r2SCAN gives the (010) surface of La6Te3SeS2 [C2/m] (12.9 Å film) an electron work function of 2.4 eV.
HSE06 predicts that a (100) slab of tetragonal Sr2TaO4 [I4/mmm] (film 8.0 angstroms in thickness) has an electron work function of 2.8 eV.
HSE06 predicts that a (010) slab of monoclinic Au3O4 [P21/c] (film 13.6 angstroms in thickness) has an electron work function of 6.9 eV.
r2SCAN predicts that a (110) film of Sc3BC3 (about 12 Å thick (on the ordered crystal's own axes), with Hf for the outermost Sc) has an electron work function of 3.6 eV.
r2SCAN gives the (010) surface of TiAlV2C4 [C2/m] (7.4 Å film) an electron work function of 4.6 eV.
HSE12s predicts that the (010) surface of PdAg4Sn [C2/m] (8.5 Å film) has an electron work function of 4.4 eV.
r2SCAN+SOC predicts that a (001) slab of orthorhombic Hf4TiC2N3 [Immm] (film 7.9 angstroms in thickness) has an electron work function of 3.5 eV.
r2SCAN gives a (11-20) slab of trigonal Sc2C [P-3m1] (film 6.6 angstroms in thickness) an electron work function of 3.0 eV.
r2SCAN gives the (11-20) surface of LaAuSi [P-6m2] (4.3 Å film) an electron work function of 3.5 eV.
PBEsol gives a (100) film of Hf4TiC5 (about 7 Å thick ({310} on the underlying cubic axes), with Si for the outermost C) an electron work function of 3.9 eV.
r2SCAN predicts that a (010) slab of orthorhombic Ta5Pt [Cmmm] (film 6.7 angstroms in thickness) has an electron work function of 4.7 eV.
r2SCAN+rVV10 gives a (100) slab of monoclinic CoCuAl [P21/m] (film 7.7 angstroms in thickness) (remark: doubtful: the cells may be in different spin or electronic states, so their differences needn't come from the stated change) an electron work function of 4.5 eV.
HSE06 predicts that a (10-10) slab of trigonal Ni2CuIn2 [P-3m1] (film 14.3 angstroms in thickness) has an electron work function of 4.3 eV.
HSE06 gives the (311) surface of L12 CrPt3 [Pm-3m] (5.8 Å film) an electron work function of 4.9 eV.
r2SCAN gives a (110) slab of tetragonal Nb4N5 [I4/m] (film 4.8 angstroms in thickness) an electron work function of 3.4 eV.
r2SCAN predicts that a (100) slab of tetragonal Pd3Au [I4/mmm] (film 7.9 angstroms in thickness) has an electron work function of 5.2 eV.
optB86b-vdW gives the (101) surface of TiBi2 [I4/mcm] (11.2 Å film) an electron work function of 4.2 eV.
rev-vdW-DF2 predicts that a (11-20) film of In2AuCoSb2 (about 9 Å thick (on the ordered crystal's own axes), with Sn for the outermost In) has an electron work function of 4.6 eV.
rev-vdW-DF2 gives the (001) surface of Hf2Sn [I4/mmm] (9.6 Å film) an electron work function of 4.0 eV.
vdW-DF3-opt1 predicts that a (110) slab of tetragonal V2MoAu [P4/mmm] (film 6.6 angstroms in thickness) has an electron work function of 4.8 eV.
HSE06 predicts that a (100) slab of monoclinic Pt2Pd3Zn2 [C2/m] (film 4.4 angstroms in thickness) has an electron work function of 4.8 eV.
PBEsol predicts that a (10-10) slab of trigonal Cu2SnBi [P-3m1] (film 7.3 angstroms in thickness) has an electron work function of 4.3 eV.
HSE06 gives the (100) surface of YNi2Sb2 [P4/nmm] (8.7 Å film) an electron work function of 4.3 eV.
SG4 gives a (010) slab of orthorhombic LaNi2Al5 [Immm] (film 14.0 angstroms in thickness) an electron work function of 3.9 eV.